Simulation summary

zinc-blende BN, Co-for-B substitution, charge +1, spin 1/2, about Cs symmetry, nucleus: N with 3 B at 1.52 to 1.57 Å and 1 Co at 1.74 Å, 1.74 Å from the atom with the most spin by DFT-HSE06 -> p contribution to the site's PAW-sphere spin magnetisation 0.060 electrons
Nb_4 on hydroxylated m-HfO2(-111) (2.3 terminal and 2.3 bridging OH groups per nm²), not reacted with the substrate by r²SCAN+rVV10 (remark: this method missed its lab check; rests on an intact structure that is metastable against reacting with the surface) -> energy difference between heaped or upright and flat-lying structures (former minus latter) 0.55 eV
ligand-exchange pathway from HfCl4 + GeH4 to HfHCl3 + GeH3Cl in the gas phase by ωB97M-V//ωB97X-D3(BJ) -> Eckart-barrier tunneling enhancement factor at the highest saddle point at 100 °C 1, Eckart-barrier tunneling enhancement factor at the highest saddle point at 200 °C 1, Eckart-barrier tunneling enhancement factor at the highest saddle point at 300 °C 1, Eckart-barrier tunneling enhancement factor at the highest saddle point at 400 °C 1
subsurface C interstitial in Si-terminated C49-TiSi2(021), axes a < c < b, 1.2 C atoms/nm², most stable site 2.37 to 4.73 Å deep by r²SCAN+rVV10 on rescaled rev-vdW-DF2 geometries (remark: the same calculation in rev-vdW-DF2 missed its lab check on pure metals; the real surface would probably be partly covered by its own adatoms) -> E_abs (C reference: CH4(g) − 2 H2(g), exothermic if < 0) 3.30 eV, energy relative to the adsorbed state C* 1.92 eV
the second transition state in the aqueous cleavage of the Si-O bond of Si(OSiH3)3-OH (a cluster model of SiO2) by water (helped by acetic acid), 3 further explicit waters, etchant at 1 mol/L, associative path; at this point: Si-O breaks and 2 H transfers by ωB97M-V/SMD//B3LYP-D4 -> Wiberg bond index of the Si–O bond to the leaving group 0.46, intrinsic atomic orbital (IAO) charge on the Si center 1.89 e, IAO charge on the leaving O -0.77 e
4H-SiC (P63mc), Cl on C's site next to Ga on Si's site, 4H polytype, charge +1, spin 1/2, on the hexagonal site of C and the hexagonal site of Si, about Cs symmetry, nucleus: Si with 3 C at 1.83 Å, 1 Cl at 2.47 Å and 3 Si at 2.62 to 2.63 Å, with the most spin by DFT-HSE06 -> N↑ − N↓ in the atom's Voronoi cell 0.317 electrons, s-projected spin magnetization within the atom's PAW sphere 0.015 electrons, p contribution to the site's PAW-sphere spin magnetisation 0.135 electrons, d-orbital spin population in the atom's PAW sphere 0.014 electrons
Si2CN4 (Aea2), Co on Si's site by r²SCAN with HSE06 band edges (remark: such peaks were too low in GaN; this method missed its lab check on levels) -> PL peak position for radiative hole capture by the -2 charge state 2.67 eV
2H-MoTe2 (P63/mmc) with As on 6.25% of the Te sites (1.6×10²¹ cm⁻³), bulk layered crystal, periodic array of neutral dopants, at the undoped r2SCAN+rVV10 lattice, no spin-orbit coupling by TASK on r²SCAN+rVV10 geometries (remark: not checked against measurements; its carriers are neither clearly free nor bound) -> energy shift on doping of the lowest component of the split conduction band minimum 0.059 eV, fraction of conduction-band-edge spectral weight in the lowest of the split levels 80 %, E(2nd-lowest split CBM level, doped) − E_CBM(undoped) 0.170 eV, fraction of conduction-band-edge spectral weight in the second lowest of the split levels 11 %
third transition state in the aqueous cleavage of the Hf-O bond of Hf(OH)3-OZr(OH)3 (a cluster model of doped or mixed HfO2) by HF with H3O⁺, 3 further explicit waters, etchant at 1 mol/L, its parts already together, a path on which the metal first binds the new group; at this point: Hf-O breaks by B3LYP-D4/C-PCM -> Hf–O(leaving group) distance 2.897 Å, imaginary-mode frequency νi (magnitude) 86 1/cm
ZrAl3 (I4/mmm), cleavage on the (001) plane, D023 structure, cut between atomic planes 2.14 Å apart, with 1 Al per cell outermost on one side and 2 Al per cell on the other by DFT-r2SCAN (remark: r2SCAN probably overstates the clean faces' magnetism) -> decohesion energy without relaxation at a separation of 1.05 Å beyond the equilibrium interplanar spacing 1.757 J m-2, decohesion energy without relaxation at a separation of 1.4 Å beyond the equilibrium interplanar spacing 2.329 J m-2, decohesion energy without relaxation at a separation of 1.9 Å beyond the equilibrium interplanar spacing 2.884 J m-2, decohesion energy without relaxation at a separation of 2.6 Å beyond the equilibrium interplanar spacing 3.255 J m-2, decohesion energy without relaxation at a separation of 3.6 Å beyond the equilibrium interplanar spacing 3.412 J m-2, rigid separation energy in the large-separation limit 3.455 J m-2
reaction SiH3CH3* → CH3* + SiH3* on the Ru/Si termination of CsCl-type RuSi(110) precovered by Si at 14.4 per nm², A = 0.97 nm² by harmonic transition-state theory on rev-vdW-DF2 (remark: this method missed its lab check on clean surfaces' barriers) -> log10 of the forward rate constant in s⁻¹ at 200 °C -9.5, log10 of the forward rate constant in s⁻¹ at 300 °C -5.8, log10 of the forward rate constant in s⁻¹ at 400 °C -3.3, log10 of the reactive sticking probability at 300 °C -18.2
amorphous phase of In-Ga-Zn-O with 2:3:1 cation stoichiometry, O atom (bonded to 2 Ga and 1 Zn; 3.26 Å from the defect) at an O vacancy holding two H (charge +2; as one H on metal and a hydroxyl; the missing O was bonded to 2 In and 1 Ga; nearest metals Ga at 1.8 Å, In at 2.1 Å, In at 2.5 Å, Ga at 2.9 Å and Zn at 3.1 Å) by LAK on r²SCAN geometries (remark: such values missed their lab check; a learned potential made the glass) -> electric quadrupole coupling constant C_Q of the O-17 nucleus 5.21 MHz
amorphous phase of In-Ga-Zn-O with 5:1:6 cation stoichiometry, Zn atom (with a share of the trapped electrons; neighbours O at 2.08, 2.11 and 2.17 Å; nearest metal Zn at 2.60 Å; 1.56 Å from the defect) at an O vacancy (charge 0; the missing O was bonded to 4 Zn; nearest metals Zn at 1.6 Å, Zn at 1.6 Å, Zn at 1.7 Å, Zn at 2.1 Å and Ga at 3.5 Å) by DFT-r2SCAN (remark: a learned potential made the glass) -> number of s electrons gained within the atom's sphere on introducing the defect 0.06
diffusion of the pair of substitutional S and a vacancy on Al sites along the Σ11 (113)[1-10] symmetric tilt grain boundary in L12 Al3Sc by RPBE (remark: not checked against measurements; a lower path may exist) -> activation energy for migration along [1-10] 1.24 eV, activation energy for migration along [33-2] 1.51 eV, excess migration barrier over bulk for the easiest direction 0.01 eV, migration barrier in the easiest direction minus the bulk's, plus the segregation energy -0.75 eV
hexagonal La2O3, complex formed by the O self-interstitial and the O self-interstitial, charge -1, spin 1/2, about C1 symmetry, nucleus: La with 7 O at 2.34 to 2.75 Å, 4.83 Å from the atom with the most spin by DD-PBE0 on HSE06 geometries (remark: this charge is never the stable one) -> N↑ − N↓ in the atom's Voronoi cell 0.006 electrons
perovskite-type SrTiO3/CaHfO3 superlattice with (111) interfaces, alternating 2 and 2 cation layers, stress-free, SG R3 (No. 146), pseudocubic a ≤ b ≤ c by DFT (LDA) (remark: the same calculation in r2SCAN+rVV10 missed its lab check; the cell is polar, so this may be a frozen ferroelectric's response; omits the quantum motion that keeps real SrTiO3 non-polar) -> soft-mode share of the b-axis lattice permittivity 0.15, Δε_soft/ε_ion along c 0.15